Simulation summary

HSE06 gives the neutral Cu_Rh defect (8-fold site) in Rh₃CuAl₂ [P4/mmm] (24-atom supercell, elemental reference states) (remark: doubtful: it includes the strain energy of another functional's geometry) a defect formation energy of 0.64 eV.
PET-OMat-S (machine-learned potential) gives the neutral Pdᵢ defect in Ti₄PdS₈ [C2/m] (26-atom supercell, elemental reference states) a defect formation energy of -0.01 eV.
PET-OMat-S (machine-learned potential) gives the neutral Cu_Ni defect in NiCu₂Si [I-4m2] (32-atom supercell, elemental reference states) a defect formation energy of 0.58 eV.
r2SCAN predicts that a neutral Na vacancy in Rb2NaP [P63/mmc] (32-atom cell, from the pure elements) has a defect formation energy of 1.22 eV.
PBEsol predicts that the neutral V_Fe defect in Fe₂Ni₇ [P-31m] (27-atom simulation cell, Ni-rich chemical potentials) has a defect formation energy of 1.52 eV.
PET-OMat-S (machine-learned potential) predicts that the neutral V_N defect (site 2 of 2) in Sc₅GaN₆ [C2/m] (36-atom supercell, elemental reference states) has a defect formation energy of 3.04 eV.
SOGGA predicts that a neutral Te vacancy (next to 1 Ge and 2 Sn) in Sn2Ge2STe3 [Pm] (32-atom cell, from the pure elements) (remark: doubtful: it includes the strain energy of another functional's geometry) has a defect formation energy of 1.83 eV.
SevenNet-l3i5 (machine-learned potential) predicts that a neutral Fe-on-Ni antisite (site 2 of 2) in FeRhNi6 [P-6m2] (24-atom cell, from the pure elements) has a defect formation energy of -0.15 eV.
N12 gives the neutral Ag_W defect (4-fold site) in YAgW₂O₈ [C2/m] (24-atom supercell, elemental reference states) (remark: doubtful: it includes the strain energy of another functional's geometry) a defect formation energy of 12.27 eV.
r2SCAN predicts that the neutral Vac_Si defect in Sr₃VSi₂O₈ [P-3m1] (42-atom supercell, elemental reference states) has a defect formation energy of 5.37 eV.
PBEsol predicts that a neutral Sr vacancy in Sr2LaRh4Sb3 [P-4m2] (30-atom cell, from the pure elements) has a defect formation energy of 2.84 eV.
rev-vdW-DF2 predicts that a neutral Sn-on-Ca antisite in Ca6Sn2O [P-3m1] (27-atom cell, from the pure elements) has a defect formation energy of 0.33 eV.